Computed values

We ran DFT-PBEsol on BeInAlTeSe3 (P1, No. 1) (at 1.5 GPa) and found that its volume is 24.4 Å³ per atom.